* hexagonal tungsten(VI) oxide [P6/mmm, no. 191], [0001] axis strained by +1.6%, remaining dimensions unchanged: PET-OMAD-S (machine-learned potential) strain energy per atom 6.405 meV/atom, uniaxial stress σ (positive in tension) 8.313 GPa
* rock salt hafnium monocarbide, uniaxially strained by -1% along [001]: PET-MAD-S 1.6 (machine-learned potential) strain energy per atom 1.825 meV/atom, uniaxial stress σ (positive in tension) -4.829 GPa
* orthorhombic ordered Si₀.₁₂₅Ge₀.₈₇₅ [Amm2, no. 38], uniaxially strained by -1% along [010]: GFN1-xTB (tight binding) strain energy per atom 0.717 meV/atom, uniaxial stress σ (positive in tension) -0.965 GPa
* rhombohedral ordered Mg₀.₄Zn₀.₆O [R3m, no. 160], uniaxially strained by -3% along [0001]: SevenNet-0 (machine-learned potential) strain energy per atom 5.761 meV/atom, uniaxial stress σ (positive in tension) -4.870 GPa
* La2YAl3O9 [P4/mmm], +0.75% biaxial strain in the (001) plane: GGA-PBE strain energy per atom 1.362 meV/atom, average in-plane normal stress (+ tensile, − compressive) 2.701 GPa
* monoclinic Nb₂O₈ScY [P2, no. 3], +0.75% (001) biaxial strain: GGA-PBEsol strain energy per atom 0.421 meV/atom, average in-plane normal stress (+ tensile, − compressive) 1.140 GPa
* LaYO3 [P3m1], +2.4% uniaxial strain along [1-100]: DFT-LDA strain energy per atom 1.552 meV/atom, uniaxial stress σ (positive in tension) 1.378 GPa
* CuGaSTe [I212121], -0.8% biaxial strain in the (010) plane: GGA-PBE strain energy per atom 0.732 meV/atom, average in-plane normal stress (+ tensile, − compressive) -0.584 GPa
* monoclinic ordered CdS₀.₁₂₅Se₀.₈₇₅ [Pm, no. 6], [100]–[010] shear strain: +3%: MACE-MPA-0 (machine-learned potential) strain energy per atom 1.004 meV/atom, σ_shear 0.361 GPa
* Mg4ZrSnO8 [P2/m], +3% biaxial strain in the (001) plane: MACE-MPA-0+D3(BJ) (machine-learned potential) strain energy per atom 14.95 meV/atom, average in-plane normal stress (+ tensile, − compressive) 6.385 GPa
* trigonal GeSe₃Sn₂ [P3̄m1, no. 164], [112̄0]–[0001] shear strain: +4.5%: RPBE strain energy per atom 7.394 meV/atom, σ_shear 1.871 GPa
* SrCu2Sb2 [P4/nmm], +1% biaxial strain in the (001) plane: PET-OMAD-S (machine-learned potential) strain energy per atom 1.279 meV/atom, average in-plane normal stress (+ tensile, − compressive) 0.908 GPa
* rock-salt PbSe [Fm-3m], +2% biaxial strain in the (001) plane, other dimensions held: GGA-PBEsol strain energy per atom 10.01 meV/atom, average in-plane normal stress (+ tensile, − compressive) 2.610 GPa
* alpha-nickel monosulfide, -1% (0001) biaxial strain: MACE-MPA-0 (machine-learned potential) strain energy per atom 1.643 meV/atom, average in-plane normal stress (+ tensile, − compressive) -1.964 GPa
* orthorhombic ordered Ba₀.₅Ca₀.₅ZrO₃ [Imm2, no. 44], [001]–[010] shear strain: +4.5%: GGA-PBEsol strain energy per atom 7.243 meV/atom, σ_shear 3.711 GPa
* Y2ScAlO6 [P-6m2], +0.5% biaxial strain in the (0001) plane: DFT-LDA strain energy per atom 0.536 meV/atom, average in-plane normal stress (+ tensile, − compressive) 1.390 GPa